Simulation summary

Within r2SCAN+SOC, a (010)-oriented surface of Cu$_{2}$GeTe$_{3}$ [Imm2] (thickness t = 12.6 Å) (remark: doubtful: it includes the strain energy of another functional's geometry) is found to have a surface energy per unit area of 0.3 J/m2.
Ni on the Ga site (Ni$_{\mathrm{Ga}}$) in alpha-Ga$_{2}$O$_{3}$ [R$\bar{3}$c] (substitution level 1/28) was studied in LDA, where its total magnetic moment per cell equals 1 Bohr magnetons and its highest spin moment of any atom equals 0.737 Bohr magnetons.